{"compound": "isolated neutral P–Ca atom pair", "system": "lowest state found, classical two-body scattering using the repulsive portion of V(R), COM collision energy", "method": "scalar-relativistic ωB97M-V", "remark": "not checked against measurements", "momentum-transfer cross section at 100 eV [Å²]": 3.36, "momentum-transfer cross section at 300 eV [Å²]": 1.92, "momentum-transfer cross section at 1000 eV [Å²]": 0.830, "momentum-transfer cross section at 3000 eV [Å²]": 0.361}
{"compound": "isolated neutral Zr–Pd atom pair", "system": "lowest state found, classical two-body scattering using the repulsive portion of V(R), COM collision energy", "method": "scalar-relativistic CCSD(T)", "remark": "not checked against measurements", "momentum-transfer cross section at 100 eV [Å²]": 4.58, "momentum-transfer cross section at 300 eV [Å²]": 3.03, "momentum-transfer cross section at 1000 eV [Å²]": 1.77, "momentum-transfer cross section at 3000 eV [Å²]": 0.943}
{"compound": "isolated neutral Ca–Cs atom pair", "system": "lowest state found, classical two-body scattering using the repulsive portion of V(R), COM collision energy", "method": "scalar-relativistic CCSD(T)", "remark": "not checked against measurements; less sure, as one determinant describes the pair poorly", "momentum-transfer cross section at 100 eV [Å²]": 5.33, "momentum-transfer cross section at 300 eV [Å²]": 3.07, "momentum-transfer cross section at 1000 eV [Å²]": 1.50, "momentum-transfer cross section at 3000 eV [Å²]": 0.740}
{"compound": "isolated neutral Ru–Xe atom pair", "system": "lowest state found, classical two-body scattering using the repulsive portion of V(R), COM collision energy", "method": "scalar-relativistic PBE0", "remark": "not checked against measurements", "momentum-transfer cross section at 100 eV [Å²]": 5.48, "momentum-transfer cross section at 300 eV [Å²]": 3.55, "momentum-transfer cross section at 1000 eV [Å²]": 1.97, "momentum-transfer cross section at 3000 eV [Å²]": 1.07}
{"compound": "isolated neutral S–Au atom pair", "system": "lowest state found, classical two-body scattering using the repulsive portion of V(R), COM collision energy", "method": "scalar-relativistic PBE0", "remark": "not checked against measurements", "momentum-transfer cross section at 100 eV [Å²]": 4.07, "momentum-transfer cross section at 300 eV [Å²]": 2.60, "momentum-transfer cross section at 1000 eV [Å²]": 1.42, "momentum-transfer cross section at 3000 eV [Å²]": 0.722}
{"compound": "isolated neutral O–Cd atom pair", "system": "lowest state found, classical two-body scattering using the repulsive portion of V(R), COM collision energy", "method": "scalar-relativistic MP2", "remark": "not checked against measurements", "momentum-transfer cross section at 100 eV [Å²]": 2.86, "momentum-transfer cross section at 300 eV [Å²]": 1.69, "momentum-transfer cross section at 1000 eV [Å²]": 0.857, "momentum-transfer cross section at 3000 eV [Å²]": 0.392}
{"compound": "isolated neutral Al–Mo atom pair", "system": "lowest state found, classical two-body scattering using the repulsive portion of V(R), COM collision energy", "method": "scalar-relativistic ωB97M-V", "remark": "not checked against measurements", "momentum-transfer cross section at 100 eV [Å²]": 3.72, "momentum-transfer cross section at 300 eV [Å²]": 2.19, "momentum-transfer cross section at 1000 eV [Å²]": 1.05, "momentum-transfer cross section at 3000 eV [Å²]": 0.501}
{"compound": "isolated neutral Kr–Tc atom pair", "system": "lowest state found, classical two-body scattering using the repulsive portion of V(R), COM collision energy", "method": "scalar-relativistic ωB97M-V", "remark": "not checked against measurements", "momentum-transfer cross section at 100 eV [Å²]": 4.80, "momentum-transfer cross section at 300 eV [Å²]": 3.03, "momentum-transfer cross section at 1000 eV [Å²]": 1.63, "momentum-transfer cross section at 3000 eV [Å²]": 0.849}